Task: estimate the LDA result for the (110) surface of Rh3Cu4 (I4/mmm) (5.7 Å film).
Answer: average DOS within approximately ±0.2 eV of the Fermi level 1.422 states/eV per atom

Task: estimate the HSE06 result for a MnCo4Ge6(001) slab (I-42m, no. 121) (4.3 Å film).
Answer: average DOS within approximately ±0.2 eV of the Fermi level 0.204 states/eV per atom, near-EF spin polarization 20.53 % and largest atomic spin magnetic moment 4.592 μB

Q: What does PBEsol give for a WCoPt2(100) slab (I4/mmm, no. 139) (5.7 Å film) (remark: doubtful)?
A: The average DOS within approximately ±0.2 eV of the Fermi level is 1.305 states/eV per atom and the near-EF spin polarization is -32.83 %.

Task: estimate the r2SCAN result for a (001)-cut slab of ScTi3 (about 9 Å thick ({0001} on the underlying hexagonal axes)).
Answer: average DOS within approximately ±0.2 eV of the Fermi level 1.353 states/eV per atom

Task: estimate the optB86b-vdW result for Hf2GaN (R-3m, no. 166).
Answer: average DOS within approximately ±0.2 eV of the Fermi level 0.363 states/eV per atom and mean magnitude of the group velocity on the Fermi surface 5.140 10⁵ m/s

Task: estimate the r2SCAN result for an YSc2Pd4Zn(11-20) slab (R-3m, no. 166) (4.6 Å film).
Answer: average DOS within approximately ±0.2 eV of the Fermi level 0.622 states/eV per atom

Task: estimate the PBEsol result for a PtNi2B(010) slab (Cmcm, no. 63) (8.3 Å film).
Answer: average DOS within approximately ±0.2 eV of the Fermi level 0.708 states/eV per atom

Q: What does r²SCAN+SOC give for a V2Rh3(001) slab (Immm, no. 71) (6.9 Å film)?
A: The average DOS within approximately ±0.2 eV of the Fermi level is 1.271 states/eV per atom.

Task: estimate the optB88-vdW result for a (010)-cut slab of Hf2ZrIn3 (about 13 Å thick ({110} on the underlying tetragonal axes), with Sn for the outermost In) (remark: doubtful).
Answer: average DOS within approximately ±0.2 eV of the Fermi level 0.634 states/eV per atom

Q: What does N12 give for a UCuSb2(101) slab (P4/nmm, no. 129) (11.7 Å film)?
A: The average DOS within approximately ±0.2 eV of the Fermi level is 1.302 states/eV per atom, the near-EF spin polarization is 72.86 % and the largest atomic spin magnetic moment is 2.484 μB.

Q: What does r2SCAN give for a MnCo(10-10) slab (P-3m1, no. 164) (4.2 Å film)?
A: The average DOS within approximately ±0.2 eV of the Fermi level is 0.740 states/eV per atom, the near-EF spin polarization is -55.65 % and the largest atomic spin magnetic moment is 3.872 μB.

Q: What does PBEsol give for a CaPd4Sn2(101) slab (I4/mcm, no. 140) (14.5 Å film)?
A: The average DOS within approximately ±0.2 eV of the Fermi level is 0.407 states/eV per atom.

Q: What does HSE06 give for WCrFeAl (F-43m, no. 216)?
A: The average DOS within approximately ±0.2 eV of the Fermi level is 0.535 states/eV per atom, the near-EF spin polarization is -99.42 % and the largest atomic spin magnetic moment is 1.972 μB.

Task: estimate the HSE12s+SOC result for the (100) surface of TiRh2Si (I4/mmm) (7.8 Å film).
Answer: average DOS within approximately ±0.2 eV of the Fermi level 0.431 states/eV per atom

Q: What does PBEsol give for Ta3C2 (R-3c, no. 167)?
A: The average DOS within approximately ±0.2 eV of the Fermi level is 0.472 states/eV per atom.

Task: estimate the HSE06 result for a FeRh5Ga4(110) slab (P4/mmm, no. 123) (4.2 Å film).
Answer: average DOS within approximately ±0.2 eV of the Fermi level 0.352 states/eV per atom and largest atomic spin magnetic moment 3.662 μB

Task: estimate the rMS-RPBEl result for an Ag5Se(10-10) slab (P-62m, no. 189) (13.1 Å film) (remark: doubtful).
Answer: average DOS within approximately ±0.2 eV of the Fermi level 0.308 states/eV per atom

Task: estimate the r²SCAN+SOC result for TmAg2In (Fm-3m).
Answer: average DOS within approximately ±0.2 eV of the Fermi level 1.236 states/eV per atom, largest atomic spin magnetic moment 1.408 μB and maximum on-site orbital magnetic moment (absolute value) 1.168 μB

Q: What does TM give for BaGaSbF (P4/nmm)?
A: The average DOS within approximately ±0.2 eV of the Fermi level is 0.188 states/eV per atom.

Task: estimate the PBEsol result for Ag3Cu2 (I4/mmm, no. 139).
Answer: average DOS within approximately ±0.2 eV of the Fermi level 0.286 states/eV per atom, polycrystalline shear modulus in the Voigt-Reuss-Hill approximation 38.61 GPa, VRH Young's modulus 105.7 GPa, c11 189.6 GPa, c12 89.55 GPa and c13 124.2 GPa

Task: estimate the HSEsol result for the (10-10) surface of Mg3Ir2CuIn3 (P-62m) (19.8 Å film) (remark: doubtful).
Answer: average DOS within approximately ±0.2 eV of the Fermi level 0.350 states/eV per atom

Q: What does r2SCAN give for a Mg2Pt4Pd2B(101) slab (I4/mmm, no. 139) (18.6 Å film)?
A: The average DOS within approximately ±0.2 eV of the Fermi level is 0.446 states/eV per atom.

Q: What does PBEsol give for MnCo4Al5 (P4/mmm, no. 123)?
A: The average DOS within approximately ±0.2 eV of the Fermi level is 0.478 states/eV per atom, the near-EF spin polarization is -17.36 % and the largest atomic spin magnetic moment is 1.950 μB.

Q: What does r2SCAN give for Ba2SrMg (P4/mmm, no. 123)?
A: The average DOS within approximately ±0.2 eV of the Fermi level is 1.168 states/eV per atom and the mean magnitude of the group velocity on the Fermi surface is 2.735 10⁵ m/s.